crystal	system	method	remark	energy relative to 0.667 rutile TiO2 + 0.333 rutile GeO2 [meV per formula unit]
rutile (101) TiO2/GeO2 SL	alternating 2 and 1 cation planes, zero stress	LDA	not checked against measurements	67.8